Crystal, Space group, System, Method, Result
tetragonal Cd2HgTe3, "I-4m2, tetragonal", -, PBEsol, B0 42 GPa
ScIn3O6, P-3m1, -1.6% uniaxial strain along [11-20], PBE, average lateral strain 0.639 %